DFT results

SrCaAlSi2 (Pnma) | PBEsol | mass density: 3.13 g cm⁻³ | formation energy ΔEcp relative to the most competing phases: 93 meV atom⁻¹ | density of states at the Fermi energy: 0.45 per eV per atom
Ir2Sb5As(010) surface (C2/m) | r²SCAN | workfunction: 4.68 eV
Li3Nb3MoRu4Ge4 (Cm), temperature: 300 | r²SCAN | largest principal value of the r2SCAN BTE lattice thermal conductivity tensor at 300 K: 18.81 W/mK | isotopically pure average lattice thermal conductivity at 300 K (r2SCAN, BTE): 19.49 W/mK | four-phonon scattering fraction for heat-carrying modes at 300 K from the Boltzmann transport equation with r2SCAN: 3.8 % | Λ at κ_cum/κL = 0.5 (r2SCAN phonon BTE, 300 K): 55.0 nm | BTE-calculated LTC along the a axis at 300 K using r2SCAN: 17.52 W/mK | κph(300 K) parallel to b from the Peierls–Boltzmann equation at the r²SCAN level: 18.81 W/mK
Ga3N2O2F11 (P-1) | r2SCAN+rVV10 | cell volume per atom: 12.3 A^3/atom
HfCoAl2(041) surface (Cmcm), non-spin-polarized | r²SCAN | workfunction: 4.05 eV
Ti2NbWC4 (P2/m) | phonons alone in r2SCAN, at 300 K | electronic mean free path ℓ at T = 300 K calculated with r²SCAN: 3.2 nm
rosiaite-type CaSb2O6 | r²SCAN | theoretical VBM–CBM gap: 3.62 eV; vs lab value: band gap = 3.6 eV (layered structure)
Mg2HgZn2Se5 (I-4m2) | r2SCAN+rVV10 | mass density: 5.13 g cm⁻³ | formation energy ΔEcp relative to the most competing phases: 27 meV atom⁻¹ | cohesive energy per atom: 3.06 eV/atom